Computed values

crystal, symmetry, case, theory, remark, theoretical max. energy gap near E_F [eV]
Cu2ZnGeTe4, "I-42m, no. 121", "mercury on the copper site (HgCu), 1 in 8", HSE06, doubtful, 0.260